PET-OMAD-S (machine-learned potential) run on Ca3V2O8 (tricalcium divanadate) [C2, No. 5] (remark: doubtful) finished: lowest ω_opt(Γ) (< 0 if imaginary) = -40.60 cm^-1
PET-MAD-S 1.6+D3(BJ) (machine-learned potential) run on C2H6O6 [P21/c, No. 14], at a pressure of 3 GPa finished: lowest ω_opt(Γ) (< 0 if imaginary) = 65.20 cm^-1
DFT-PBEsol run on BeZnSeTe [Pmm2], -3% biaxial strain in the (010) plane finished: lowest ω_opt(Γ) (< 0 if imaginary) = 78.94 cm^-1
PET-OMat-S (machine-learned potential) run on Nd2FeCoO6 [P4/mmm, No. 123] finished: lowest ω_opt(Γ) (< 0 if imaginary) = -63.59 cm^-1